First-principles data

Calculations on Sn₂GeSiO₈ (#35) with GGA-PBE yield an a-axis lattice constant of 6.486 Å, a unit-cell parameter b of 6.502 Å and a unit cell dimension c of 6.067 Å.
With SCAN, we obtain for a two-dimensional (2D) nanosheet of TlGaSSe a calculated largest gap near E_F of 0.624 eV and a calculated HOMO-LUMO energy gap ΔE_HL of 0.624 eV.
Calculations on Sb substituting for Pt (site 1 of 3) in a sheet of Pt4SSe7 (1 in 8) with GGA-PBEsol (remark: doubtful: it includes the strain energy of another functional's geometry) yield a substitution energy E_sub of 0.92 eV.
With GGA-PBE, we obtain for Ge₂SnN₄ (#160) (remark: doubtful) a hole effective mass m_h* harmonically averaged over directions of 0.885 m0.
With GGA-PBE, we obtain for In₂GaPAs₂(112̄0) (#156) (film thickness 4.2 Å) an E_surf of 0.40 J/m^2.
With GGA-PBE, we obtain for the (010) surface of CoNiGeSi (Pmn21) (5.3 Å film) a DOS within ~0.2 eV of E_F of 1.081 states/eV per atom.
With GGA-PBE, we obtain for a (010) surface slab of platinum silicide (t ≈ 7 Å, outermost Pt atoms replaced with Co) a mean nearest-neighbour distance of 2.249 Å, a vertical height h between the lowest and highest atoms of 4.743 Å and a nearest-neighbor distance between a substituted site and the rest of the film of 2.180 Å.
Calculations on D022 tantalum trialuminide(100) (film thickness 9.7 Å) with GGA-PBE yield a DOS within ~0.2 eV of E_F of 0.445 states/eV per atom.
Calculations on wurtzite aluminum arsenide(112̄0) (#186) (film thickness 12.0 Å) with PBE0@PBE yield a calculated energy gap of 2.87 eV. In the lab, bulk AlAs (F-43m) shows a band gap of 2.16 eV (298 K).
Calculations on Ni_Co in CoPtSi₄ (#166) (1 in every 4 substituted) with GGA-PBE yield an a-axis lattice constant of 3.916 Å, a unit cell dimension c of 19.77 Å, an average distance from the dopant site to its 8 nearest neighbors of 2.382 Å and a volume change per atom of 0.610 %.
Calculations on a two-dimensional (2D) nanosheet of W₃MoS₆Se₂ (#8) (layer count 2) with HSE06 (remark: doubtful) yield a valence band maximum below the vacuum level of 5.97 eV.
With LDA (VWN), we obtain for matlockite-type BaFI (P4/nmm) a calculated energy gap of 3.86 eV.